Simulation summary

With optB88-vdW//rev-vdW-DF2, we obtain for the reaction MoCp2(NH)* → MoCp(NH)* + (Cp)* on Mo/N-terminated β-Mo2N(001) (remark: the same calculation in rev-vdW-DF2 missed its lab check; the program warned about an electronic state; the barrier may be far too high, as the path may not begin at the reactant's lowest pose) a reaction barrier measured from the adsorbed reactant of 0.65 eV.
With HSE06 on r2SCAN+rVV10 geometries, we obtain for La- and Nb-codoped o-ZrO<sub>2</sub> (Pca2₁), La at 3.12% and Nb at 3.12% of the cation sublattice (cell relaxed to zero stress, single Zr<sub>30</sub>LaNbO<sub>64</sub> SQS, lowest-energy polarization inversion path found with no imposed uniformity, 32 f.u.) (remark: not checked against measurements) an energy barrier to polarisation reversal, ΔE<sub>b</sub> of 29.3 meV per formula unit.
With rev-vdW-DF2, we obtain for cyclo[C(CH<sub>2</sub>CH<sub>3</sub>)CH<sub>2</sub>CH<sub>2</sub>CH<sub>2</sub>CH<sub>2</sub>CH]_ads → cyclo[C(CH<sub>2</sub>CH<sub>3</sub>)CH<sub>2</sub>CH<sub>2</sub>CH<sub>2</sub>CHCH]_ads + H_ads at the molybdenum (111) surface (remark: this method missed its lab check) a reaction barrier measured from the adsorbed reactant of 0.16 eV and an E<sub>a</sub>,app (from the gas-phase reactant) of -1.31 eV.
With r²SCAN, we obtain for a Zn atom (neighbours O at 1.92, 1.93 and 2.04 Å; H at 1.70 Å; nearest metal Zn at 2.94 Å; 1.7 Å from the defect) at an O vacancy holding two H (charge 0; as two H on metals; the missing O was bonded to 2 In and 2 Zn; nearest metals Zn at 2.1 Å, Zn at 2.2 Å, In at 2.2 Å, In at 2.5 Å and Zn at 3.5 Å) in amorphous multicomponent oxide with In, Ga and Zn cations in a mole ratio of 1:1:2 (remark: such values missed their lab check; a learned potential made the glass) a C_Q (e²qQ/h) of ⁶⁷Zn of 14.5 MHz and a η (EFG) of 0.57.
Calculations on La<sub>Ge</sub> in zinc-blende Ge<sub>0.5</sub>Si<sub>0.5</sub> (at the chemical-potential limit giving the lowest formation energy, Δμ(La) = -2.26 eV, Δμ(Ge) = 0 eV (elemental references)) with r2SCAN with HSE06 band edges (remark: not converged with the cell's size; not checked against measurements) yield a defect formation energy at the valence band maximum (q = +1) of 4.37 eV, a defect formation energy at the valence band maximum (q = 0) of 4.68 eV, a defect formation energy at the valence band maximum (q = -1) of 5.16 eV and a defect formation enthalpy with the Fermi energy at midgap of 4.61 eV.
Calculations on a nearest-neighbor O<sub>i</sub>–Ga<sub>In</sub> pair in bixbyite In<sub>2</sub>O<sub>3</sub> in Ia-3 (charge +2, on the In site with 6 O at 2.13 to 2.23 Å, atom: Ga with 5 O at 1.89 to 2.01 Å, part of the defect) with HSE06 ΔSCF on r2SCAN geometries (remark: such values missed their lab check, which had only other elements) yield a Ga 2p core-level shift with respect to Ga_In in the 0 charge state of 1.33 eV.
Calculations on an O atom (bonded to 4 In at 2.08 to 2.40 Å) in amorphous In-Ga-Zn oxide (In:Ga:Zn = 10:1:1) (defect-free, quenched sample 4) with LAK on r2SCAN geometries (remark: such values missed their lab check; a learned potential made the glass) yield a nuclear quadrupole coupling constant C_Q of ¹⁷O of 1.43 MHz.
With binary-encounter-Bethe (BEB) theory on Hartree-Fock orbitals with an ωB97M-V threshold, we obtain for gaseous WH6 (name: tungsten hexahydride) (remark: not checked against measurements; Hartree-Fock's electronic state may differ from DFT's) a total ionization cross section at an incident electron energy of 100 eV of 7.79 Å², a total ionization cross section at an incident electron energy of 200 eV of 5.97 Å², a total ionization cross section at an incident electron energy of 500 eV of 3.42 Å² and a total ionization cross section at an incident electron energy of 1000 eV of 2.06 Å².
With PBEsol on r2SCAN+rVV10 geometries, we obtain for a (101) superlattice of rutile TiO2 and SnO2 (1 and 1 cation planes in turn, stress-free, space group Pc, the ideal rutile cell's axes) (remark: this method missed its lab check) an ε<sub>∞</sub> along a of 5.51, an electronic dielectric constant ε<sub>∞</sub> along b of 5.65 and a high-frequency relative permittivity parallel to the c axis of 6.32.
Calculations on SrTiO<sub>3</sub> perovskite ((110) film clamped to the lattice of LaNiO3, space group Imm2, pseudocubic axes a ≤ b) with PBEsol (remark: not checked against measurements; functionals disagree on whether it's polar; the cell is polar, so this may be a frozen ferroelectric's response; omits the quantum motion that keeps real SrTiO3 non-polar) yield an ionic polarization calculated from formal charges of 7.4 μC/cm2.
Calculations on CH<sub>3</sub> adsorbed on the Ir(111) surface precovered with 7.8 × 10^14 CH/cm² (simulation cell of 1.03 nm² in the surface plane) with optB88-vdW//rev-vdW-DF2 (remark: the same calculation in rev-vdW-DF2 missed its lab check on clean surfaces) yield an adsorption energy, with more negative values meaning stronger binding of -1.94 eV and a shift in adsorption energy vs. the clean surface (positive if weaker) of 0.25 eV.
Calculations on SrHfO<sub>3</sub> perovskite with 2 N on O sites and 1 oxygen vacancy per 8 f.u. (most stable configuration found, fully relaxed, P1 symmetry, pseudocubic a ≤ b ≤ c) with PBEsol on r2SCAN+rVV10 geometries (remark: not checked against measurements) yield an avg. O Born effective charge (BEC, aa component) of -2.84 e, an average Born dynamical charge of O along b of -2.58 e, a mean cc component of the Born effective charge tensor of O of -2.79 e, an avg. N Born effective charge (BEC, aa component) of -1.95 e, an average Born dynamical charge of N along b of -3.44 e and a mean cc component of the Born effective charge tensor of N of -3.37 e.
Calculations on the polar dissociation of an isolated IrCl(CO)<sub>3</sub> molecule to IrCl(CO)<sub>2</sub>⁻ and CO⁺ by electron impact with B2GP-PLYP-D3(BJ)//ωB97X-D3(BJ) (remark: not checked against measurements) yield a thermodynamic threshold energy at 0 K of 13.38 eV.
With RPBE//rev-vdW-DF2, we obtain for the reaction Si<sub>3</sub>H<sub>8</sub>* + Cl* → SiH<sub>3</sub>SiH<sub>2</sub>SiH<sub>2</sub>* + HCl* on Si-terminated NbSi<sub>2</sub>(10-12) (remark: not checked against measurements) an energy change of the surface reaction, each species adsorbed on its own of 0.57 eV.
With r2SCAN+rVV10, we obtain for polar orthorhombic (space group No. 29) ZrO<sub>2</sub> with Si on 6.25% of cation sites, the dopants arranged to fill adjacent cation planes normal to c in turn (Zr<sub>30</sub>Si<sub>2</sub>O<sub>64</sub> supercell, cell shape and volume relaxed to zero stress) (remark: not checked against measurements) an orientationally averaged ε<sub>∞</sub> of 4.93.
With r2SCAN+rVV10, we obtain for the band of the Si-O stretch of O bonded to Si and two Zr (mixed with the skeletal bend at Si bonded to three C and O; one mode per cell) at the reacting site after the step O-H* + SiMe3(NMe2) → O-SiMe3* + HNMe2 on hydroxylated monoclinic ZrO<sub>2</sub>(-111) slab carrying 4.5 bridging OH groups per square nanometer (lateral cell size 1.3 nm²) (remark: such values missed their lab check in r2SCAN+rVV10; the product may have lower forms) a harmonic vibrational frequency of 903 cm⁻¹ and a harmonic frequency with H replaced by D of 888 cm⁻¹.
Calculations on Al<sub>0.75</sub>Sc<sub>0.25</sub>N (wurtzite), Ga content 16.7% of cation sites ((0001) film under -1% biaxial strain, one quasirandom Al<sub>28</sub>Sc<sub>12</sub>Ga<sub>8</sub>N<sub>48</sub> supercell, lowest of the unconstrained polarization-reversal paths found, 48 f.u. reversed) with r²SCAN (remark: not checked against measurements) yield an energy barrier to polarisation reversal, ΔE<sub>b</sub> of 84.3 meV per formula unit.
With B2GP-PLYP-D3(BJ)//ωB97X-D3(BJ), we obtain for gaseous MnO (name: manganese monoxide) a vertical ionization energy of 8.59 eV.
With ωB97M-V//ωB97X-D3(BJ), we obtain for the gas-phase dissociation SiH2(OMe2)⁻ (in loosely held pieces) → SiH(OMe2) + H⁻ (remark: not checked against measurements) a D(0 K) of 2.97 eV.
Calculations on a (001) superlattice of perovskite SrTiO3 and BaTiO3 (3 and 1 cation planes in turn, stress-free, space group Cm, pseudocubic axes a ≤ b) with r2SCAN+rVV10 (remark: not checked against measurements; its symmetry isn't settled; omits the quantum motion that keeps real SrTiO3 non-polar) yield an average polar displacement of Ti along a of 0.053 angstrom, a polar displacement parallel to b averaged over titanium sites of 0.053 angstrom and a mean Ti polar displacement along the c axis of 0.067 angstrom.
Calculations on one impact of a neutral 6.8 eV Xe atom on clean (111) surface of platinum (angle to normal: 30°, impact parameters: 2.00 Å and 1.15 Å (two top-layer Pt atoms), slab temperature: 0 K, depth origin: topmost host atom, positive downward) with r2SCAN molecular dynamics (remark: one trajectory, not a mean) yield a nearest-neighbor distance of the projectile at t = 1.3 fs of 4.47 angstrom, a nearest-neighbor distance of the projectile at t = 24 fs of 3.83 angstrom, a nearest-neighbor distance of the projectile at t = 44.4 fs of 3.29 angstrom, a nearest-neighbor distance of the projectile at t = 64.9 fs of 2.80 angstrom, a nearest-neighbor distance of the projectile at t = 86.4 fs of 2.41 angstrom and a nearest-neighbor distance of the projectile at t = 118.7 fs of 2.22 angstrom.
With PBEsol on HSE06 geometries, we obtain for the model's 10 Si atoms bonded to two O and two Si in the Si in a stack of HfSiO<sub>4</sub> on (001) silicon (remark: atoms' shifts narrowly missed their lab check; one small model of the interface; the frozen core made Si's shifts 12% too large in test molecules) an avg. initial-state Si 2p CLS vs. mean BE of interior Si of 0.86 eV, a lowest initial-state shift ΔE<sub>B</sub> of the Si 2p level relative to its mean in the interior of the silicon of 0.52 eV and a Si 2p ΔBE_max (initial state, vs. Si-interior mean) of 1.30 eV.
With r2SCAN+rVV10//rev-vdW-DF2, we obtain for the H-transfer step from adsorbed CH<sub>3</sub>CH<sub>2</sub>CHC to the Ru(0001) surface, CH<sub>3</sub>CH<sub>2</sub>CHC* → CH<sub>3</sub>CHCHC* + H* (remark: the same calculation in rev-vdW-DF2 missed its lab check) a reaction barrier measured from the adsorbed reactant of 0.73 eV.
Calculations on a Si-centred dangling bond with mixed Si₂Ge back-bonding near SiO<sub>2</sub> on Si-strained Si<sub>0.75</sub>Ge<sub>0.25</sub>(110) (depth in Si<sub>0.75</sub>Ge<sub>0.25</sub> = 0.9 Å, relative to interface 2) with HSE06 (remark: one site in one model) yield a total spin magnetisation in charge state +1 of 0.00 μ_B, a shortest bond length of the Si atom, to Si, charge state +1 of 2.322 angstrom and an IAO partial charge on Si (charge state +1) of 0.14 e.